Formula, Symmetry, Functional, Remark, Highest Γ-point phonon frequency [cm-1], lab value
c-zirconium oxide, -, vdW-DF-cx, without LO-TO splitting, 570, "ZrO2 (monoclinic, P21/c): highest zone-centre phonon = 757 cm⁻¹ (highest Raman-active mode, Raman spectroscopy)"
BaAgTeF, P4/nmm, DFT-PBEsol, without LO-TO splitting, 238, -
trigonal ordered Li9Sn2.5Si1.5, P3m1, PET-OMat-S (machine-learned potential), without LO-TO splitting, 417, -
monoclinic CuBiCl4, C2/m, SevenNet-l3i5+D3(BJ) (machine-learned potential), without LO-TO splitting, 233, -